At the transition-state theory on r²SCAN+rVV10 level, the reaction O-H* + Hf(NMe2)4 → O-Hf(NMe2)3* + HNMe2 (Hf(NMe2)4 = tetrakis(dimethylamido)hafnium) at a full inhibitor layer of butanoic acid (bound by nPrCOOH + OH* → C4H7O2* + H2O; 5.0 per nm²) on a-HfO2 slab with 6.7 surface OH per nm² (1.19 nm² supercell, gas pressure 10 Pa) (remark: not checked against measurements; from a constrained structure, not a true saddle; one patch of a glass that a learned potential made; the final products' energy is unknown; with estimated vibrations) shows a log10 of the net rate per site in s⁻¹, ignoring competing reactions (150 °C) of -64.3, a log10 of the net rate per site in s⁻¹, ignoring competing reactions (250 °C) of -53.1 and a log10 of the net rate per site in s⁻¹, ignoring competing reactions (350 °C) of -45.4.

According to optB88-vdW//r²SCAN+rVV10, the reaction O-H* + Mo(NtBu)2(NMe2)2 → O-Mo(NtBu)2(NMe2)* + HNMe2 (with further changes of bonds; Mo(NtBu)2(NMe2)2 = bis(tert-butylimido)bis(dimethylamido)molybdenum) on TiN(111), with a full layer of O in the places of the next N, and H on one O in three (1.62 nm² cell) (remark: not checked against measurements; other bonds change too) has a reaction energy (from the separated reactants to the separated products) of -1.99 eV.

According to transition-state theory on rev-vdW-DF2//r²SCAN+rVV10, the reaction AlH3(NMe3) → AlH3* + NMe3 (AlH3(NMe3) = trihydrido(trimethylamine)aluminium) on a-SiO2 slab with 4.1 surface OH per nm² (1.45 nm² supercell, gas pressure 10 Pa) (remark: this method missed its lab check on sticking probabilities; one patch of a glass that a learned potential made; the saddle may be that of another motion; the slab has a lower form) has a log10 of the rate constant of the reaction from the adsorbed state in s⁻¹ (250 °C) of 4.9.